1. ScCo₂B₆ in Immm: DFT (r2SCAN) quadrupole coupling size (Co) 27.5 MHz, highest NQR line (Co) 5.69 MHz
2. ZrCuGeSb in P4/nmm: DFT (r2SCAN) quadrupole coupling size (Cu) 7.63 MHz, highest NQR line (Cu) 3.82 MHz, field gradient Vzz (Ge) -15.6 ×10²¹ V/m², field gradient's asymmetry (Ge) 0.00, quadrupole coupling size (Ge) 73.8 MHz, highest NQR line (Ge) 12.3 MHz
3. CaCo₂GeN in Cmcm: DFT (r2SCAN) quadrupole coupling size (Co) 57.6 MHz, highest NQR line (Co) 12.2 MHz, field gradient Vzz (Ge) 5.46 ×10²¹ V/m², field gradient's asymmetry (Ge) 0.13, quadrupole coupling size (Ge) 25.9 MHz, highest NQR line (Ge) 4.31 MHz
4. CrPd₉Al₂ in P4/mmm: DFT (r2SCAN) quadrupole coupling size (Al) 0.262 MHz, highest NQR line (Al) 0.079 MHz
5. C₆H₆ClNO₂ in P2₁/m: r2SCAN+rVV10 quadrupole coupling size (Cl) 8.90 MHz, highest NQR line (Cl) 4.83 MHz
6. ScPd₁₄Cu in P4/mmm: DFT (r2SCAN) quadrupole coupling size (Cu) 3.41 MHz, highest NQR line (Cu) 1.70 MHz
7. BaNiUS₃ in Cmcm: DFT (r2SCAN) quadrupole coupling size (Ni) 4.10 MHz, highest NQR line (Ni) 2.20 MHz
8. Ba₆AuAs₂N in P2₁/c: r2SCAN+rVV10 quadrupole coupling size (N) 0.586 MHz, highest NQR line (N) 0.541 MHz
9. Li₂PbGeS₄ in I4̄2m: DFT (r2SCAN) quadrupole coupling size (S) 22.0 MHz, highest NQR line (S) 11.5 MHz
10. Zr3TiPd2 in Cmmm: DFT (r2SCAN) quadrupole coupling size (Pd) 97.9 MHz, highest NQR line (Pd) 28.4 MHz
11. LaPd₂Al₃ in P6/mmm: DFT (r2SCAN) quadrupole coupling size (Al) 5.69 MHz, highest NQR line (Al) 1.71 MHz
12. K₂AsBr₅ in I4mm: r2SCAN+rVV10 quadrupole coupling size (As) 67.4 MHz, highest NQR line (As) 33.7 MHz
13. Sr₂Be₂SnO₆ in R3̄m: DFT (r2SCAN) quadrupole coupling size (O) 3.23 MHz, highest NQR line (O) 0.919 MHz
14. GeNbTe₆ in C2/m: r2SCAN+rVV10 quadrupole coupling size (Nb) 51.8 MHz, highest NQR line (Nb) 8.42 MHz
15. Sc5Ni2As in I4/mcm: DFT (r2SCAN) quadrupole coupling size (As) 34.4 MHz, highest NQR line (As) 17.2 MHz
16. Ti₃Ta₂NbC₆ in C2/m: DFT (r2SCAN) quadrupole coupling size (Nb) 5.97 MHz, highest NQR line (Nb) 0.989 MHz
17. TaAlB4 in P6/mmm: DFT (r2SCAN) quadrupole coupling size (Al) 3.26 MHz, highest NQR line (Al) 0.979 MHz, field gradient Vzz (B) 0.65 ×10²¹ V/m², field gradient's asymmetry (B) 0.00, quadrupole coupling size (B) 0.638 MHz, highest NQR line (B) 0.319 MHz
18. LaPt₂Ge in Pnma: DFT (r2SCAN) quadrupole coupling size (Ge) 29.0 MHz, highest NQR line (Ge) 4.75 MHz
19. CsRbAgAs in P2₁/m: r2SCAN+rVV10 quadrupole coupling size (Rb) 7.40 MHz, highest NQR line (Rb) 3.86 MHz, field gradient Vzz (Ag) -21.2 ×10²¹ V/m², field gradient's asymmetry (Ag) 0.10, field gradient Vzz (As) -7.19 ×10²¹ V/m², field gradient's asymmetry (As) 0.65
20. KLiHfO₃ in Cmcm: DFT (r2SCAN) quadrupole coupling size (Li) 0.132 MHz, highest NQR line (Li) 0.069 MHz, field gradient Vzz (Hf) 19.6 ×10²¹ V/m², field gradient's asymmetry (Hf) 0.86, quadrupole coupling size (Hf) 1599 MHz, highest NQR line (Hf) 316 MHz
21. NbV2Mn3 in P4/mmm: DFT (r2SCAN) quadrupole coupling size (V) 1.24 MHz, highest NQR line (V) 0.265 MHz
22. TiBiSb in Ima2: DFT (r2SCAN) quadrupole coupling size (Bi) 532 MHz, highest NQR line (Bi) 88.2 MHz, field gradient Vzz (Sb) -18.6 ×10²¹ V/m², field gradient's asymmetry (Sb) 0.52, quadrupole coupling size (Sb) 244 MHz, highest NQR line (Sb) 69.8 MHz
23. CsPdCr2O8 in P-3: DFT (r2SCAN) quadrupole coupling size (Cr) 3.36 MHz, highest NQR line (Cr) 1.69 MHz
24. TaZnGa₂ in P4/mmm: DFT (r2SCAN) quadrupole coupling size (Zn) 13.6 MHz, highest NQR line (Zn) 4.07 MHz, field gradient Vzz (Ga) 8.12 ×10²¹ V/m², field gradient's asymmetry (Ga) 0.35, quadrupole coupling size (Ga) 33.6 MHz, highest NQR line (Ga) 17.1 MHz